Simulation summary

formula, case, functional, remark, result
α-cristobalite SiO2(101) with 4.9 single silanols per nm², "loss peak (mostly the O-H stretch of weakly hydrogen-bonded OH bonded to Si) in the infrared difference spectrum (after less before, reacting groups only, field normal to the surface, 20 cm-1 line width) of the step O-H* + SiMe2(NMe2)2 → O-SiMe2(NMe2)* + HNMe2, 1.6 nm² cell", r2SCAN+rVV10, such values missed their lab check in r2SCAN+rVV10; the product may have lower forms, harmonic vibrational wavenumber ν̃ 3696 1/cm
sapphire (Al2O3), "Al-site Au (Au(Al)), charge -2", DFT (r2SCAN), such values missed their lab check, "O 1s core-electron binding energy shift ΔCEBE referenced to defect-free bulk (initial-state model, mean of 3 atoms at a distance of 2.1 Å from the defect centre) -1.18 eV; O 1s core-electron binding energy shift ΔCEBE referenced to defect-free bulk (initial-state model, mean of 3 atoms at a distance of 2.7 Å from the defect centre) -1.72 eV; O 1s core-electron binding energy shift ΔCEBE referenced to defect-free bulk (initial-state model, mean of 3 atoms at a distance of 2.9 Å from the defect centre) -0.57 eV; initial-state O 1s core-level shift ΔE_B with respect to the perfect crystal for the atom at 4.2 Å from the defect centre -1.11 eV"